Computed values

| Crystal | Symmetry | Method | Result |
|---|---|---|---|
| MgPt2Zn4 | P42/mnm | r²SCAN | transport spin polarization (negative if minority spins dominate) 0.00 %; lowest Drude plasma frequency in any crystal direction 5.88 eV; largest principal plasma frequency 7.71 eV; resistivity × mean free path (ρλ) 10.7 10⁻¹⁶ Ω m²; resistivity–mean free path product along the most favorable axis 7.9 10⁻¹⁶ Ω m²; ρλ along the worst axis 12.9 10⁻¹⁶ Ω m² |
| KBa2Bi2O7 | I4mm | r2SCAN+rVV10 | transport spin polarization (negative if minority spins dominate) 0.00 %; v_F (rms) 6.25 10⁵ m/s; lowest Drude plasma frequency in any crystal direction 0.25 eV; resistivity × mean free path (ρλ) 57.5 10⁻¹⁶ Ω m²; resistivity–mean free path product along the most favorable axis 38.9 10⁻¹⁶ Ω m²; plasma frequency along the a axis 3.18 eV |
| BaAlGe | P-6m2 | r²SCAN | transport spin polarization (negative if minority spins dominate) 0.00 %; lowest Drude plasma frequency in any crystal direction 2.47 eV; largest principal plasma frequency 3.85 eV; resistivity × mean free path (ρλ) 22.5 10⁻¹⁶ Ω m²; resistivity–mean free path product along the most favorable axis 18.2 10⁻¹⁶ Ω m²; ρλ along the worst axis 42.2 10⁻¹⁶ Ω m² |
| YPt2Si | Pnma | r²SCAN | transport spin polarization (negative if minority spins dominate) 0.00 %; lowest Drude plasma frequency in any crystal direction 2.29 eV; largest principal plasma frequency 3.07 eV; resistivity × mean free path (ρλ) 24.8 10⁻¹⁶ Ω m²; resistivity–mean free path product along the most favorable axis 21.1 10⁻¹⁶ Ω m²; ρλ along the worst axis 36.4 10⁻¹⁶ Ω m² |
| Nb5Ge3 | I4/mcm | r²SCAN | transport spin polarization (negative if minority spins dominate) 0.00 %; lowest Drude plasma frequency in any crystal direction 2.75 eV; largest principal plasma frequency 2.84 eV; resistivity × mean free path (ρλ) 22.4 10⁻¹⁶ Ω m²; resistivity–mean free path product along the most favorable axis 20.8 10⁻¹⁶ Ω m²; ρλ along the worst axis 26.6 10⁻¹⁶ Ω m² |
| Ti2Sn3 | Cmce | r²SCAN | transport spin polarization (negative if minority spins dominate) 0.00 %; lowest Drude plasma frequency in any crystal direction 1.70 eV; largest principal plasma frequency 2.67 eV; resistivity × mean free path (ρλ) 35.4 10⁻¹⁶ Ω m²; resistivity–mean free path product along the most favorable axis 25.8 10⁻¹⁶ Ω m²; ρλ along the worst axis 58.2 10⁻¹⁶ Ω m² |
| hexagonal MoP | - | r²SCAN | transport spin polarization (negative if minority spins dominate) 0.00 %; lowest Drude plasma frequency in any crystal direction 5.21 eV; largest principal plasma frequency 6.06 eV; resistivity × mean free path (ρλ) 11.4 10⁻¹⁶ Ω m²; resistivity–mean free path product along the most favorable axis 9.2 10⁻¹⁶ Ω m²; ρλ along the worst axis 12.9 10⁻¹⁶ Ω m² |
| C14 WBe2 | P63/mmc | r²SCAN | transport spin polarization (negative if minority spins dominate) 0.00 %; lowest Drude plasma frequency in any crystal direction 3.03 eV; largest principal plasma frequency 3.91 eV; resistivity × mean free path (ρλ) 17.9 10⁻¹⁶ Ω m²; resistivity–mean free path product along the most favorable axis 13.2 10⁻¹⁶ Ω m²; ρλ along the worst axis 21.8 10⁻¹⁶ Ω m² |
| Pd2SbTe | P-6m2 | r²SCAN | transport spin polarization (negative if minority spins dominate) 0.00 %; lowest Drude plasma frequency in any crystal direction 5.34 eV; largest principal plasma frequency 5.63 eV; resistivity × mean free path (ρλ) 12.3 10⁻¹⁶ Ω m²; resistivity–mean free path product along the most favorable axis 12.0 10⁻¹⁶ Ω m²; ρλ along the worst axis 12.8 10⁻¹⁶ Ω m² |
| NbW3 | Fm-3m | r2SCAN+rVV10 | transport spin polarization (negative if minority spins dominate) 0.00 %; v_F (rms) 8.66 10⁵ m/s; lowest Drude plasma frequency in any crystal direction 7.08 eV; resistivity × mean free path (ρλ) 9.3 10⁻¹⁶ Ω m²; resistivity–mean free path product along the most favorable axis 9.3 10⁻¹⁶ Ω m²; ρλ along the worst axis 9.3 10⁻¹⁶ Ω m² |
| Ti5Ge3 | P63/mcm | r²SCAN | transport spin polarization (negative if minority spins dominate) 0.00 %; lowest Drude plasma frequency in any crystal direction 2.12 eV; largest principal plasma frequency 2.91 eV; resistivity × mean free path (ρλ) 23.3 10⁻¹⁶ Ω m²; resistivity–mean free path product along the most favorable axis 16.7 10⁻¹⁶ Ω m²; ρλ along the worst axis 29.0 10⁻¹⁶ Ω m² |
| SrCa2Zn2 | Cmmm | r²SCAN | transport spin polarization (negative if minority spins dominate) 0.00 %; lowest Drude plasma frequency in any crystal direction 2.88 eV; largest principal plasma frequency 5.23 eV; resistivity × mean free path (ρλ) 15.5 10⁻¹⁶ Ω m²; resistivity–mean free path product along the most favorable axis 10.7 10⁻¹⁶ Ω m²; ρλ along the worst axis 29.9 10⁻¹⁶ Ω m² |
| Ba6Bi6O17 | Immm | r²SCAN | transport spin polarization (negative if minority spins dominate) 0.00 %; lowest Drude plasma frequency in any crystal direction 1.20 eV; largest principal plasma frequency 2.35 eV; resistivity × mean free path (ρλ) 74.9 10⁻¹⁶ Ω m²; resistivity–mean free path product along the most favorable axis 52.1 10⁻¹⁶ Ω m²; ρλ along the worst axis 123.7 10⁻¹⁶ Ω m² |
| Os2AuBe3 | P4/mmm | r²SCAN | transport spin polarization (negative if minority spins dominate) 0.00 %; lowest Drude plasma frequency in any crystal direction 3.51 eV; largest principal plasma frequency 7.82 eV; resistivity × mean free path (ρλ) 7.8 10⁻¹⁶ Ω m²; resistivity–mean free path product along the most favorable axis 5.9 10⁻¹⁶ Ω m²; ρλ along the worst axis 21.5 10⁻¹⁶ Ω m² |
| ScNbRu2 | Fm-3m | r²SCAN | transport spin polarization (negative if minority spins dominate) 0.00 %; lowest Drude plasma frequency in any crystal direction 2.82 eV; largest principal plasma frequency 2.82 eV; resistivity × mean free path (ρλ) 40.4 10⁻¹⁶ Ω m²; resistivity–mean free path product along the most favorable axis 40.4 10⁻¹⁶ Ω m²; ρλ along the worst axis 40.4 10⁻¹⁶ Ω m² |
| MoOs3 | P63/mmc | r²SCAN | transport spin polarization (negative if minority spins dominate) 0.00 %; lowest Drude plasma frequency in any crystal direction 5.25 eV; largest principal plasma frequency 8.27 eV; resistivity × mean free path (ρλ) 7.0 10⁻¹⁶ Ω m²; resistivity–mean free path product along the most favorable axis 4.3 10⁻¹⁶ Ω m²; ρλ along the worst axis 10.1 10⁻¹⁶ Ω m² |
| Pd4Cu3 | C2/m | r²SCAN | transport spin polarization (negative if minority spins dominate) 0.00 %; lowest Drude plasma frequency in any crystal direction 4.73 eV; largest principal plasma frequency 6.09 eV; resistivity × mean free path (ρλ) 9.8 10⁻¹⁶ Ω m²; resistivity–mean free path product along the most favorable axis 7.0 10⁻¹⁶ Ω m²; ρλ along the worst axis 13.0 10⁻¹⁶ Ω m² |
| PbTa3S6 | P63/mcm | r2SCAN+rVV10 | transport spin polarization (negative if minority spins dominate) 0.00 %; v_F (rms) 4.11 10⁵ m/s; lowest Drude plasma frequency in any crystal direction 0.62 eV; resistivity × mean free path (ρλ) 38.0 10⁻¹⁶ Ω m²; resistivity–mean free path product along the most favorable axis 26.0 10⁻¹⁶ Ω m²; ρλ along the worst axis 508.0 10⁻¹⁶ Ω m² |
| Ti4Rh3 | R-3 | r²SCAN | transport spin polarization (negative if minority spins dominate) 0.00 %; lowest Drude plasma frequency in any crystal direction 2.61 eV; largest principal plasma frequency 3.36 eV; resistivity × mean free path (ρλ) 15.2 10⁻¹⁶ Ω m²; resistivity–mean free path product along the most favorable axis 11.8 10⁻¹⁶ Ω m²; ρλ along the worst axis 17.9 10⁻¹⁶ Ω m² |
| ThHfN2 | R-3m | r²SCAN | transport spin polarization (negative if minority spins dominate) 0.00 %; lowest Drude plasma frequency in any crystal direction 4.09 eV; largest principal plasma frequency 5.05 eV; resistivity × mean free path (ρλ) 16.3 10⁻¹⁶ Ω m²; resistivity–mean free path product along the most favorable axis 14.9 10⁻¹⁶ Ω m²; ρλ along the worst axis 20.3 10⁻¹⁶ Ω m² |
| ZrTa3C4 | I4/mmm | r²SCAN | transport spin polarization (negative if minority spins dominate) 0.00 %; lowest Drude plasma frequency in any crystal direction 6.15 eV; largest principal plasma frequency 7.33 eV; resistivity × mean free path (ρλ) 8.9 10⁻¹⁶ Ω m²; resistivity–mean free path product along the most favorable axis 8.2 10⁻¹⁶ Ω m²; ρλ along the worst axis 10.7 10⁻¹⁶ Ω m² |
| hexagonal Ge2Sb2Te5 | P-3m1 | r2SCAN+rVV10 | transport spin polarization (negative if minority spins dominate) 0.00 %; v_F (rms) 3.15 10⁵ m/s; lowest Drude plasma frequency in any crystal direction 0.36 eV; resistivity × mean free path (ρλ) 388.2 10⁻¹⁶ Ω m²; resistivity–mean free path product along the most favorable axis 289.2 10⁻¹⁶ Ω m²; plasma frequency along the a axis 0.78 eV |
| Sc2ZrN3 | C2/m | r²SCAN | transport spin polarization (negative if minority spins dominate) 0.00 %; lowest Drude plasma frequency in any crystal direction 5.45 eV; largest principal plasma frequency 5.63 eV; resistivity × mean free path (ρλ) 13.8 10⁻¹⁶ Ω m²; resistivity–mean free path product along the most favorable axis 13.3 10⁻¹⁶ Ω m²; ρλ along the worst axis 14.6 10⁻¹⁶ Ω m² |
| GeSb3S6 | R3 | r2SCAN+rVV10 | transport spin polarization (negative if minority spins dominate) 0.00 %; v_F (rms) 3.67 10⁵ m/s; lowest Drude plasma frequency in any crystal direction 1.86 eV; resistivity × mean free path (ρλ) 50.9 10⁻¹⁶ Ω m²; resistivity–mean free path product along the most favorable axis 47.5 10⁻¹⁶ Ω m²; ρλ along the worst axis 52.8 10⁻¹⁶ Ω m² |